Calculated properties

r²SCAN+rVV10 gives I-42d CuBSe2(110) on R-3c FeBO3(10-14) a work of separation (WoS) of 0.68 J m⁻², a shortest distance across the interface of 1.36 Å and a potential step due to the interface dipole of -0.90 eV.

r²SCAN+rVV10 predicts that tetragonal AlGaAs₂(001) [zincblende (100)] with a hexagonal NiSb(101̄1) overlayer (remark: this method failed a lab check: work of separation) has a work of separation (WoS) of 1.48 J m⁻².

r²SCAN+rVV10 predicts that R-3 MgTiO3(10-14) on C2221 BaNb2O6(010) has a work of separation (WoS) of 1.23 J m⁻², a shortest distance across the interface of 1.97 Å and a potential step due to the interface dipole of -0.05 eV.

r²SCAN with HSE06 band edges predicts that Ni2In on ZnSe(001) (remark: this method failed its lab check) has an electron Schottky barrier of 0.97 eV and a hole Schottky barrier of 1.32 eV.

r²SCAN with HSE06's opening predicts that an a-SiO₂/largely crystalline HfO₂ stack with a dipole layer of 50% Ca/50% Sn oxide (remark: a learned potential made the glass) has a computed slab band gap of 3.854 eV.

r²SCAN+rVV10 with HSE06 band edges predicts that an Au(111) coating on YVO₄(100) has an electron Schottky barrier of 0.75 eV.

r²SCAN+rVV10 predicts that P63mc CdS(10-10) on P-3m1 Nd2O2Se(0001) has a work of separation (WoS) of 0.93 J m⁻², a shortest distance across the interface of 2.26 Å and a potential step due to the interface dipole of 1.48 eV.

r²SCAN+rVV10 predicts that orthorhombic Ca₃GeO(011) with a hexagonal WS₂(0001) overlayer has a work of separation (WoS) of 0.70 J m⁻², a shortest distance across the interface of 2.78 Å and a potential step due to the interface dipole of 1.19 eV.